Computed values

Task: estimate the LDA result for the scandium selenide ScSe (P-3m1).
Answer: electronic DOS in a window of about ±0.4 eV centered on the Fermi energy 0.469 states/eV per atom

Q: What does r²SCAN give for SbFe7O12 (Cm)?
A: The max. atomic spin moment m_s is 4.070 Bohr magnetons.

Q: What does GGA-PBEsol give for C2Ge2NbSi3 (Amm2) (pressurized to 5 GPa)?
A: The electronic DOS in a window of about ±0.2 eV centered on the Fermi energy is 0.319 states/eV per atom.

Task: estimate the WC result for the barium titanium zirconium oxide Ba3Ti2ZrO9 (Cmmm).
Answer: heat of formation -3.5 eV atom⁻¹

Task: estimate the PBE+D3(BJ) result for AgO2Sb (P4mm).
Answer: cell parameter a 3.789 Å, c-axis length 4.088 Å, crystallographic density D_x 7.401 g/cm3 and nearest-neighbor distance averaged over all atoms 2.174 Å

Task: estimate the GGA-PBEsol result for C15 HfNi2.
Answer: computed band-gap energy 0.0 eV

Q: What does PBEsol+D3 give for GaIn3Se3Te (Pm) (remark: doubtful: it includes the strain energy of another functional's geometry)?
A: The heat of formation is -0.4 eV atom⁻¹.

Task: estimate the GGA-PBE result for Ga2CS (R3m) (remark: doubtful).
Answer: static k value 13

Q: What does WC give for hcp Hf?
A: The electronic DOS in a window of about ±0.2 eV centered on the Fermi energy is 0.801 states/eV per atom, the Fermi-surface average of v_F is 3.926 10⁵ m/s, the ħω_p (directional average) is 4.233 eV, the bare in-plane plasma frequency ω_p,ab is 4.152 eV, the Drude plasma frequency for light polarized along c is 4.390 eV and the ρ × λ (directional average) is 13.65 10⁻¹⁶ Ω m².

Q: What does r²SCAN give for YB3O6 (Ibam) (-2.4% biaxial strain in the (100) plane)?
A: The effective mass of electrons is 0.89 m0.

Task: estimate the GGA-PBEsol result for the Mo-Ga compound MoGa2 (P63/mmc).
Answer: electronic DOS in a window of about ±0.4 eV centered on the Fermi energy 0.639 states/eV per atom

Q: What does PET-OMAD-S (machine-learned potential) give for the gallium aluminum arsenide GaAl5As6 (Pm)?
A: The heat of formation is -0.4 eV atom⁻¹.

Q: What does LDA give for the Co-Ni-Cu compound Co2NiCu2 (R3m)?
A: The total magnetic moment per atom is 0.7 μ_B/atom.

Task: estimate the PET-OMAD-S (machine-learned potential) result for AlAsInP (P3m1).
Answer: heat of formation -0.3 eV atom⁻¹

Task: estimate the LDA result for Ge4SSe3 (Pm) (remark: doubtful: it includes the strain energy of another functional's geometry).
Answer: heat of formation -0.2 eV atom⁻¹

Task: estimate the GGA-PBEsol result for 3C-CGe.
Answer: bulk elastic modulus 185 GPa